First-principles data

Within DD-PBE0 on HSE06 geometries, Cu on Hf's site in monoclinic HfO2 (P21/c) (charge -2, spin 1/2, about C1 symmetry, nucleus: O with 1 Cu at 1.93 Å and 2 Hf at 2.01 to 2.08 Å, 1.93 Å from the atom with the most spin) is found to have an isotropic ¹⁷O hyperfine coupling a of -46.4 MHz, an axial ¹⁷O hyperfine coupling b (A∥ = a + 2b) of -12.2 MHz, a quadrupole coupling eQVzz/h of ¹⁷O of -2.23 MHz and a net spin on the atom (in its Voronoi cell) of 0.069 electrons.
Within r2SCAN on HSE06 geometries, a Va_Al center in alpha-Al2O3 (charge -2, spin 1/2, about C1 symmetry, nucleus: O with 4 Al at 1.86 to 2.04 Å, 2.5 Å from the atom with the most spin) (remark: in a test radical the isotropic part was over 25% off the all-electron value) is found to have an isotropic ¹⁷O hyperfine coupling a of -20.8 MHz and an axial ¹⁷O hyperfine coupling b (A∥ = a + 2b) of -21.3 MHz.
Within HSE06, the Ga_Si–P_Si complex in quartz (SiO2) (P3221, #154) (charge -1, spin 1/2, about C1 symmetry, nucleus: O with 1 Si at 1.61 Å and 1 P at 1.70 Å, 1.7 Å from the atom with the most spin) (remark: this charge is never the stable one) is found to have an isotropic ¹⁷O hyperfine coupling a of -157 MHz, an axial ¹⁷O hyperfine coupling b (A∥ = a + 2b) of -27.6 MHz, a quadrupole coupling eQVzz/h of ¹⁷O of -5.88 MHz, a field-gradient asymmetry η of 0.60, a net spin on the atom (in its Voronoi cell) of 0.174 electrons and a net s spin on the atom (in its PAW sphere) of 0.018 electrons.
Cu on Ga's site in beta-Ga2O3 (C2/m) (charge +1, spin 3/2, on the Ga site with 6 O at a mean 2.00 Å, about Cs symmetry, nucleus: O with 3 Ga at 1.86 to 2.08 Å and 1 Cu at 2.03 Å, 2.03 Å from the atom with the most spin, mean of 2 alike) was studied in r2SCAN on HSE06 geometries (remark: in a test radical the isotropic part was over 25% off the all-electron value), where its isotropic ¹⁷O hyperfine coupling a equals -17.2 MHz and its axial ¹⁷O hyperfine coupling b (A∥ = a + 2b) equals -7.97 MHz.